Computed values

[PBE] AlGa5As6 (Cm): effective mass of electrons = 0.03 m₀
[r²SCAN] monoclinic Sc5InY2N8 (Pm, No. 6): effective mass of electrons = 0.30 m₀